First-principles data

| formula | case | method | remark | result |
|---|---|---|---|---|
| ligand-exchange pathway from MoO2Br2 + AlH3 to MoH(O)2Br + AlH2Br in the gas phase | - | ωB97M-V//ωB97X-D3(BJ) | not checked against measurements; the saddle lies below the separated products | activation enthalpy at 298 K relative to the separated reactants on the singlet surface -75.7 kJ/mol |
| the gas-phase reaction Mo(CO)5 + SiH3NHSiH3 → MoH(N(SiH3)2)(CO)5 | second reactant: a molecular model of an imide bridge; surface modeled: silicon nitride | PBE0-D3(BJ)//ωB97X-D3(BJ) | not checked against measurements | activation enthalpy at 298 K relative to the separated reactants on the singlet surface 82.4 kJ/mol |
| gas-phase reaction LaCp3 + H2O → LaCp2(OH) + CpH | - | r2SCAN-D4//PBE0-D3(BJ) | not checked against measurements; the saddle lies below the separated products; the barrier from the reactants' complex may be much higher | apparent enthalpy barrier of the single step at 298 K, relative to infinitely separated reactants 12.1 kJ/mol |
| gas-phase reaction Ir(allyl)(cod) + NH3 → Ir(NH2)(cod) + propene | cod: 1,5-cyclooctadiene | r2SCAN-D4//PBE0-D3(BJ) | not checked against measurements; the saddle lies below the separated products; the barrier from the reactants' complex may be much higher | apparent enthalpy barrier of the single step at 298 K, relative to infinitely separated reactants 33.9 kJ/mol |
| the gas-phase reaction Hf(vinyl)4 → HfH(vinyl)3 + C2H2 | - | ωB97M-V | not checked against measurements; the saddle lies below the separated products | ΔH‡_298K for a single step 169.5 kJ/mol; one-step activation free energy at 298 K and 1 bar 174 kJ/mol; one-step activation free energy at 500 K and 1 bar 174 kJ/mol; one-step activation free energy at 700 K and 1 bar 174 kJ/mol; entropy of activation at 298 K and 1 bar (one step) -13 J/(mol K) |
| gas-phase reaction GeCl3(OMe) → GeHCl3 + HCHO | - | CCSD(T)//PBE0-D3(BJ) | not checked against measurements | ΔH‡_298K for a single step 301.0 kJ/mol |
| gas-phase reaction Bi(NMe2)3 + HF → BiF(NMe2)2 + HNMe2 | - | PBE0-D3(BJ) | not checked against measurements; the saddle lies below the separated products; the reactants first form a complex; the barrier from the reactants' complex may be much higher | apparent enthalpy barrier of the single step at 298 K, relative to infinitely separated reactants -68.1 kJ/mol; activation entropy at 298 K and 1 bar for a single step, relative to separated reactants -143 J/(mol K) |
| gas-phase reaction SiCl4 + H2O → SiCl3(OH) + HCl | - | r2SCAN-D4//PBE0-D3(BJ) | not checked against measurements; the barrier from the reactants' complex may be much higher | apparent enthalpy barrier of the single step at 298 K, relative to infinitely separated reactants 76.5 kJ/mol |
| gas-phase oxidative addition Ru(C2H5)Cp(CO) + NH3 → RuH(C2H5)(NH2)Cp(CO) | - | PW6B95-D3(BJ)//ωB97X-D3(BJ) | the same calculation in ωB97M-V missed its lab check on activation energies | activation enthalpy at 298 K relative to the separated reactants on the singlet surface 106.3 kJ/mol |
| gas-phase reaction vtms → Si(CH2)(CH3)(CHCH2) + CH4 | vtms: vinyltrimethylsilane, SiC5H12 | r2SCAN+rVV10//PBE0-D3(BJ) | the same calculation in ωB97M-V missed its lab check on main-group barriers | activation enthalpy ΔH‡ at 298 K, one step 349.2 kJ/mol |
| the gas-phase protolysis GeCl4 + N2H4 → GeCl3NHNH2 + HCl | - | PBE0-D3(BJ)//ωB97X-D3(BJ) | the same calculation in ωB97M-V missed its lab check on activation energies | activation enthalpy at 298 K relative to the separated reactants on the singlet surface 39.5 kJ/mol |
| gas-phase reaction Mo((CH3)3CN)2(N(CH3)2)2 → MoH((CH3)3CN)2(N(CH3)2) + CH3NCH2 | - | PBE0-D3(BJ) | the same calculation in ωB97M-V missed its lab check on main-group barriers | activation enthalpy ΔH‡ at 298 K, one step 202.4 kJ/mol; activation entropy at 298 K and 1 bar (one step) -14 J/(mol K) |
| gas-phase reaction SiH2Cl2 + CH3CH(CH3)OH → SiH2ClOCH(CH3)2 + HCl | - | ωB97M-V//ωB97X-D3(BJ) | this method missed its lab check on activation energies | activation enthalpy at 298 K relative to the separated reactants on the singlet surface 24.4 kJ/mol |
| gas-phase reaction SiCl3OCH(CH3)2 → CH3CHCH2 + SiCl3OH | - | r2SCAN+rVV10//PBE0-D3(BJ) | the same calculation in ωB97M-V missed its lab check on main-group barriers | activation enthalpy ΔH‡ at 298 K, one step 201.8 kJ/mol |
| the gas-phase reaction TeMe2 + NH3 → TeMe(NH2) + CH4 | - | ωB97M(2)//PBE0-D3(BJ) | not checked against measurements; the barrier from the reactants' complex may be much higher | apparent enthalpy barrier of the single step at 298 K, relative to infinitely separated reactants 285.3 kJ/mol |
| the gas-phase reaction SiHMe3 + NH3 → SiHMe2(NH2) + CH4 | - | PBE0-D3(BJ) | not checked against measurements; the barrier from the reactants' complex may be much higher | apparent enthalpy barrier of the single step at 298 K, relative to infinitely separated reactants 197.0 kJ/mol; activation entropy at 298 K and 1 bar for a single step, relative to separated reactants -135 J/(mol K) |